{"compound": "AgFe4Ti5", "space_group": "P4/mmm", "method": "r2SCAN", "3d-projected local density of states at the Fermi level per eV per titanium atom": 0.49, "3d-projected local density of states at the Fermi level per eV per iron atom": 0.41, "4d-projected local density of states at the Fermi level per eV per silver atom": 0.063}
{"compound": "lead bromide iodide", "space_group": "Pnma", "method": "r2SCAN with spin–orbit coupling", "electronic band gap at the r2SCAN+SOC level [eV]": 2.11}